* Sc-Pt-Ga compound Sc2PtGa3 in Fmmm: r²SCAN energy of formation -0.9 eV/atom
* Zr-V-Mn compound Zr2VMn3 in P6_3/mmc: r²SCAN mean Bader charge (Zr) 1.12 e, mean Bader charge (V) 0.04 e, mean Bader charge (Mn) -0.76 e
* CaFeVP4O14 in P1: r2SCAN+U site moments (Fe) 3.40 μB, site moments (V) 0.81 μB
* YCoSn3 in I4mm: r²SCAN field gradient Vzz (Y) -0.78 ×10²¹ V/m², field gradient's asymmetry (Y) 0.00, field gradient Vzz (Co) -2.96 ×10²¹ V/m², field gradient's asymmetry (Co) 0.00, quadrupole coupling size (Co) 30.1 MHz, highest NQR line (Co) 6.45 MHz
* UK2O2S2 in C2/m: r²SCAN energy above hull 0.0 meV/atom, cohesive energy 4.99 eV/atom, density 4.24 g/cm³, formation energy with spin-orbit coupling -2.328 eV/atom
* BeCs2GeSe4 in Fddd: r2SCAN+rVV10 energy above hull 7 meV/atom, cohesive energy 3.57 eV/atom, density 4.31 g/cm³
* Ca4Hg3Sb in I4/mmm: r²SCAN mean Bader charge (Ca) 1.37 e, mean Bader charge (Hg) -1.26 e, mean Bader charge (Sb) -1.69 e
* Tb-Tl compound Tb5Tl3 in I4/mcm: r²SCAN interband ε2 (0.5 eV) 59, interband ε2 (0.75 eV) 40, interband ε2 (1 eV) 37, interband ε2 (1.25 eV) 31, interband ε2 (1.5 eV) 21, interband ε2 (2 eV) 11
* SnRb2I2Br4 in I4/mmm: HSE calculated least direct gap 1.52 eV, calculated band gap with spin-orbit coupling 1.33 eV, calculated least direct gap with spin-orbit coupling 1.33 eV
* Pt2FeAl in P4/mmm: r²SCAN states at Fermi level with spin-orbit coupling 0.36 per eV per atom, cohesive energy with spin-orbit coupling 5.30 eV/atom
* CsH3PO3F in P21/c: r2SCAN+rVV10 bulk modulus 22 GPa
* AlRb2HF4 in P4/mmm: r²SCAN electrons per atom (filled shells, F 2p) 5.8, band centre from the valence band top (filled shells, F 2p) -2.96 eV
* Nb2CrMn in P4/mmm: r²SCAN volume 15 Å³/atom
* (C6H4S4)(C6O2I4) in P-1: r2SCAN+rVV10 mean Bader charge (C) -0.04 e, mean Bader charge (H) 0.15 e, mean Bader charge (O) -1.19 e, mean Bader charge (S) 0.38 e, mean Bader charge (I) 0.17 e
* C22H18CuEr2N2O18 in P-1: r2SCAN+rVV10 net moment without 4f moments 1 μB per formula unit, magnetisation without 4f moments 0.019 T
* Ca-Pt-Au-Al compound CaPtAuAl5 in Imm2: r²SCAN wavelength (dip in reflectance) 670 nm, reflectance (dip in reflectance) 54 %
* La-Cu-Ag compound La3Cu2Ag2 in C2/m: r²SCAN permittivity at 633 nm (ε1) -9.2, permittivity at 633 nm (ε2) 10
* In3BF6 in Cmcm: r2SCAN+rVV10 electron mass within layers 0.56 m_e, electron density of states mass 1.7 m_e, effective density of conduction states at 300 K 5.4e+19 per cm³, distance to the next conduction band 0.13 eV, hole mass 0.99 m_e, hole mass within layers 0.71 m_e
* La-Rh-Ga compound La3Rh4Ga4 in I-43m: r²SCAN field gradient Vzz (La) -23.1 ×10²¹ V/m², field gradient's asymmetry (La) 0.00, quadrupole coupling size (La) 115 MHz, highest NQR line (La) 24.6 MHz, field gradient Vzz (Rh) -2.13 ×10²¹ V/m², field gradient's asymmetry (Rh) 0.00
* K5HF4 in C2/m: r²SCAN hole mass (along b) 2.3 m_e
* Nb2Rh9Zn in P4/mmm: r²SCAN resistivity times mean free path along worst axis 15.6 ×10⁻¹⁶ Ω m²
* PrRu4B4 in I41/acd: r²SCAN states at the Fermi level 0.76 per eV per atom
* Li2Ga3VO8 in P1: r²SCAN volume 13 Å³/atom
* Zn4Sr2Ge3Si in P-4m2: r²SCAN unscreened plasma energy of free electrons 4.94 eV, least unscreened plasma energy over polarisations 1.68 eV, lowest plasmon 13.66 eV, sunlight absorbed by an opaque piece 45 %, daylight through a 10 nm film 21 %, width of hyperbolic range 0.53 eV